DFT results

PBEsol predicts that a (001)-cut slab of Y2C (diyttrium carbide) (thickness t ≈ 8 Å) has a density of electronic states g(E) within roughly 0.2 eV on either side of the Fermi level of 0.778 states/eV per atom.

PBEsol predicts that the (010) surface of Au2Cu (space group Pnma) (8.0 Å film) (remark: doubtful) has a density of electronic states g(E) within roughly 0.2 eV on either side of the Fermi level of 0.357 states/eV per atom.